Calculated properties

| formula | space group | system | functional | result | experiment |
|---|---|---|---|---|---|
| TiCrSb2 | - | (10-10)-oriented slab, film thickness ~14 Å | LDA | net moment 0.60 μB/atom | - |
| rutile titania | - | neutral interstitial H, periodic cell with 24 atoms | r2SCAN+rVV10 | calculated widest gap near the Fermi level 2.483 eV; calculated gap between filled and empty levels 0.000 eV | undoped TiO2 (rutile, P42/mnm): band gap 3.0 eV (direct) |
| indium sulphide (In2S3) | No. 167 | (0001) face, 11.6 Å thick film | LDA | mean distance to the nearest neighbour 2.535 Å; distance between the film's outermost nuclei 8.941 Å; shortest distance between two atoms 2.467 Å | - |
| Cd2GaTaP4 | Pmm2 | - | PBEsol | calculated gap between filled and empty levels 0.076 eV | - |
| Ga8Se5S3 | No. 8 | two-dimensional (2D) nanosheet, 1L nanosheet | PBE+D3(BJ) | calculated band gap 2.18 eV | - |
| SnPtS2Se2 | No. 10 | two-dimensional (2D) nanosheet, 1L nanosheet | LDA | electron affinity 4.77 eV | - |
| (11-20) CaGaGeH surface | No. 156 | 8.3 Å thick film | LAK | ionization energy 4.30 eV | - |
| WN | P63mc | (10-10) surface, 7.5 Å film | PBEsol | density of states within about 0.4 eV of the Fermi level 0.575 states/eV per atom | - |